{"formula": "Aurivillius-phase strontium bismuth tantalate", "sg": "Cmc21, orthorhombic", "case": "Ga_Ta", "xc": "HSE06", "r_min(Ga–O), charge state q = +2 [Å]": 1.86, "Ga displacement from the ideal lattice site, charge state +2 [Å]": 0.32, "r_min(Ga–O), charge state q = +1 [Å]": 1.84, "Ga displacement from the ideal lattice site, charge state +1 [Å]": 0.41, "r_min(Ga–O), charge state q = 0 [Å]": 1.85, "Ga displacement from the ideal lattice site, charge state 0 [Å]": 0.32}